First-principles data

- amorphous InGaZnO4 of low density (5.53 g/cm³), O atom (bonded to 1 Ga and 3 Zn; 3.87 Å from the defect) at an O vacancy holding two H (charge 0; as two H on metals; the missing O was bonded to 4 In; nearest metals In at 2.1 Å, In at 2.3 Å, In at 2.3 Å, In at 2.5 Å and Zn at 3.5 Å): HSE06 on r2SCAN geometries (remark: such values missed their lab check; a learned potential made the glass; the structure isn't a minimum in HSE06) quadrupole coupling C_Q of ¹⁷O 4.28 MHz